Computed values

formula, case, method, remark, result
fluorinated m-HfO₂(001) with 7.6 bridging F/nm², surface O atom (bonded to 4 Hf; 2.5 Å below the surface's top heavy atom; one of 8 alike), r2SCAN+rVV10, "one of several forms of this termination; the surface is metastable, as it has a lower form", smallest bond length d(O–Hf) 2.10 Å; distance from O to its farthest bonded Hf neighbor 2.25 Å
α-cristobalite SiO₂(101) surface with 4.9 single silanol groups per nm², "O atom (in Cl3H2Hf2O3; bonded to 2 Hf) of the adsorbed product of the step Hf-O-H* + HfCl4 → Hf-O-HfCl3* + HCl (earlier: HfCl4 binds at O-H and loses Cl as HCl, then H2O replaces the grafted group's Cl with OH, releasing HCl (three times)), adsorption density 0.61 nm⁻²", r2SCAN+rVV10, the product may have lower forms, smallest bond length d(O–Hf) 1.94 Å; distance from O to its farthest bonded Hf neighbor 1.96 Å; Δz above the uppermost heavy atom of the adsorbate-free surface 1.7 Å